Formula  Space group  Functional  Result
Rb3NpO4(OH)2·3H2O  C2/c  DFT-r2SCAN  elastic constant (C11) 46.7 GPa; elastic constant (C12) 22.2 GPa; elastic constant (C13) 19.5 GPa; elastic constant (C22) 45.1 GPa; elastic constant (C23) 16.8 GPa; elastic constant (C33) 53.1 GPa
WNbCa2O6  P21/c  r2SCAN+U  field gradient Vzz (Ca) -2.26 ×10²¹ V/m²; field gradient's asymmetry (Ca) 0.24; quadrupole coupling size (Ca) 2.23 MHz; highest NQR line (Ca) 0.475 MHz; field gradient Vzz (Nb) -1.97 ×10²¹ V/m²; field gradient's asymmetry (Nb) 0.58
Sr5Sb4  Cmce  r2SCAN+rVV10  electron mass (along c) 0.52 m_e; electron mass (along b) 0.71 m_e; electron mass (along a) 6.9 m_e
Ga2RhHf2  P4/mbm  DFT-r2SCAN  field gradient Vzz (Hf) -14.0 ×10²¹ V/m²; field gradient's asymmetry (Hf) 0.36; quadrupole coupling size (Hf) 1140 MHz; highest NQR line (Hf) 241 MHz; field gradient Vzz (Rh) 2.70 ×10²¹ V/m²; field gradient's asymmetry (Rh) 0.00